Computed values

PdNb2S6 (palladium niobium sulfide), atomically thin sheet | r²SCAN | electron work function: 5.71 eV
orthorhombic HgO, Cu dopant on a Hg site, 1 in 16 | r²SCAN+D3(BJ) | total spin moment m_s of the cell: 1 Bohr magnetons | highest spin moment of any atom: 0.614 Bohr magnetons
PbSnTe2 in P4/mmm, (110) surface, 12.7 Å film | r²SCAN | γ_surf: 0.17 J/m²
Na-Sn compound NaSn5 in P-42_1m, In dopant on a Na site, 1 in 4 | MACE-MPA-0 (machine-learned potential) | substitution energy E_sub: 0.63 eV
(101)-oriented Cu2GeSe4 surface in I-42m, 14.3 Å film | PET-OMat-S (machine-learned potential) | γ_surf: 0.26 J/m²
(11-20)-oriented Na3As-type Li3P surface, 6.3 Å film | r²SCAN | electron affinity χ: 2.90 eV
Ta3NbC4 (tantalum niobium carbide) in Pm-3m | r²SCAN | mass density: 12.74 g/cc | ⟨d_NN⟩: 2.233 Å | a-axis length: 4.467 Å | mean separation ⟨d⟩ between tantalum and its 6 closest neighbors: 2.233 Å | mean separation ⟨d⟩ between niobium and its 6 closest neighbors: 2.233 Å
(110)-oriented cubic LaOF surface in F-43m, 8.2 Å film | HSE06@PBE | computed E_g (direct): 5.401 eV
Ga2InSb3 (gallium indium antimonide) in P3m1, Si dopant on an In site, 1 in 4 | GGA-PBEsol | computed E_gap (HOMO-LUMO): 0.000 eV
Nb2CN in Pmmn, (010) surface, 6.6 Å film | r²SCAN+rVV10 | electron work function: 3.29 eV
Fe-Co-Pt compound FeCoPt in P3m1, (11-20) surface plane, 6.6 Å film | CHGNet 0.3.0 (machine-learned potential) | γ_surf: 1.25 J/m²
Sm3InN (samarium indium nitride) in Pm-3m | PW91 | mean density of states in a window of roughly ±0.4 eV centred on E_F: 1.979 states/eV per atom | electron spin polarization in an energy window around E_F: 61.47 % | highest spin moment of any atom: 5.896 Bohr magnetons
(001)-oriented monoclinic HfO2 surface, 7.8 Å film | GGA-PBEsol | γ_surf: 1.65 J/m²
TaS2 (tantalum sulfide), atomically thin sheet | GGA-PBE | mean density of states in a window of roughly ±0.4 eV centred on E_F: 0.444 states/eV per atom
Mo2S3Se in Pm, atomically thin sheet, 2 layers | HSE06@PBE (remark: doubtful) | electron affinity χ: 3.78 eV
W2HfMoS4Se4 in Pm | r²SCAN+D3(BJ) | volume per atom: 20.0 Å³ per atom